DFT results

According to ωB97M-V/SMD//B3LYP-D4, TS2 for Si–N bond cleavage of Si(NHSiH3)2(OH)–NHSiH3 by HF/HCl in water, a cluster model of Si₃N₄ (3 further explicit waters, etchant at 1 mol/L, its parts already together, associative path; at this point: H transfer) has a Si-N Wiberg bond order (bond to the leaving group) of 0.43 and a net atomic charge of the leaving N from IAO population analysis of -0.94 e.
At the HSE06 on r2SCAN+rVV10 geometries level, wurtzite-structure AlN containing 8.33 at.% zinc and 8.33 at.% hafnium relative to total cations ((0001)-oriented film at +1% biaxial strain, single Al40Zn4Hf4N48 special quasirandom structure, lowest unconstrained polarization-switching path found for 48 formula units) (remark: not checked against measurements) shows a barrier height for polarization switching of 75.3 meV per formula unit.
According to optB86b-vdW on r2SCAN geometries, diffusion of interstitial chromium in HfN (Fm-3m, no. 225) (remark: not checked against measurements) has a 3D migration barrier of 0.92 eV and a solution energy at the highest saddle point, relative to bulk Cr of 8.96 eV.
At the r²SCAN level, Bi on Si's site next to interstitial N in diamond cubic Si (Fd-3m) (net spin 0 μB at charge +2 and 1 μB at charge +1) (remark: one charge would lose its carrier to a band) shows a mass-weighted atomic displacement between the relaxed +2 and +1 charge states of 2.13 amu^½ Å and a maximum atomic displacement between charge states +2 and +1 of 0.14 Å.
At the r2SCAN+rVV10//rev-vdW-DF2 level, CH3CH(CH3)OH* → CH3CH(CH2)OH* + H* on Mo(110) precovered with 5.3 I/nm² (in-plane cell area 1.12 nm²) (remark: the same calculation in rev-vdW-DF2 missed its lab check on clean surfaces' barriers; the barrier may be too high, as the path starts above the reactants' lowest state) shows an Ea from the adsorbed reactant of 1.20 eV, a transition-state energy relative to the gas-phase reactant of 0.30 eV and a transition-state destabilization relative to the clean surface, both energies referenced to the gas (positive = less stable) of 0.80 eV.
At the optB88-vdW//rev-vdW-DF2 level, dissociation of adsorbed CH3CH2NCH2 into CH2CH2NCH2* and H* on Al-terminated Ni2Al3(10-11) (remark: the same calculation in rev-vdW-DF2 missed its lab check) shows an Ea from the adsorbed reactant of 1.71 eV and a transition-state energy relative to the gas-phase reactant of -0.94 eV.
At the r2SCAN+rVV10 with HSE06 band edges level, sodium in an interstitial position in rock-salt PbS (under the most favourable growth conditions for the dopant, Δμ_Na = -1.24 eV relative to the elemental phase) (remark: a lower state may be missing; not checked against measurements) shows a defect formation energy ΔHD,q (q = +1, EF = EV) of 0.65 eV and a midgap formation energy of 1.05 eV.
At the PBEsol on HSE06 geometries level, the iron-phosphorus pair (Fe_{Ga}–P_{N}) in wurtzite GaN (P6_3mc, no. 186) (-1 charge state, spin-2, near-Cs symmetry) shows a total net spin on iron atoms of 3.25 electrons, a total net spin on gallium atoms of 0.17 electrons, a total net spin on nitrogen atoms of 0.48 electrons and a total net spin on phosphorus atoms of 0.10 electrons.
According to HSE06 on r2SCAN+rVV10 geometries, a free-standing (100) film of 5 cation layers cut from tetragonal (P42/nmc) Hf0.5Zr0.5O2 (indexed on a 3.6 × 3.6 × 5.2 Å cell, Hf and Zr in alternate planes, bare) (remark: not checked against measurements; it may have no barrier to the lower form; only metastable) has an E_surf (mean of both faces) of 1.55 J m-2, an energy with respect to the bulk monoclinic (P21/c) phase of 842.2 meV per cation and an abs(E_vac(top face) − E_vac(bottom face)) of 0.00 eV.
At the PBEsol level, Ru diffusion along the coincidence interface of Cu(111) with Ru(0001) (surface cell ratio 13:12, misorientation 16.1°, Ru strain ε1 = -2.7%, ε2 = -2.7%) (remark: the same calculation in r2SCAN missed its lab check; an idealized interface) shows an activation energy Q for diffusion parallel to [-101], incl. any defect formation of 1.86 eV, an activation energy Q for diffusion parallel to [1-21], incl. any defect formation of 1.86 eV, an activation energy difference relative to bulk diffusion, along the easiest direction of -0.70 eV and an effective boundary activation energy with segregation, Qgb + E_seg, minus the bulk activation energy (lowest-Q direction) of -1.13 eV.
According to PBEsol, lanthanum-doped HfO2, antipolar orthorhombic phase (Pbca), 12.5% of cation sites doped, 3.12% of oxygen sites vacant as compensation (0% biaxial strain relative to the polar phase's (111) plane, lowest-energy orientation for this phase, one Hf28La4O62 SQS cell) (remark: not checked against measurements) has a shortest lattice parameter of the pseudocubic cell of 5.059 Å, an intermediate pseudocubic lattice constant of 5.150 Å and a longest pseudocubic lattice parameter of 5.265 Å.
According to transition-state theory on HSE06//r2SCAN+rVV10 with r2SCAN+rVV10's prefactor, an isolated Ga adatom on a 1T-ZrS2 monolayer (remark: the same calculation in r2SCAN+rVV10 missed its lab check on barriers; the program warned about an electronic state; may depend on the cell and k-mesh; only a scale, as the barrier is under 3 kT) has a single-path hopping rate in the most favorable direction at 250 °C of 1e+11 s⁻¹ and a single-path hopping rate in the most favorable direction at 400 °C of 2e+11 s⁻¹.